First-principles data

| compound | space group | case | method | lowest of the three local vibrational mode energies of B (host atoms fixed) [meV] | energy quantum of the second-highest of the three localised boron vibrations with the host held fixed [meV] | highest vibrational mode energy ħω of B (host atoms fixed) [meV] |
|---|---|---|---|---|---|---|
| MoP | P-6m2 | B trapped at a vacancy of P, B next to 6 Mo | r²SCAN | 55 | 55 | 55 |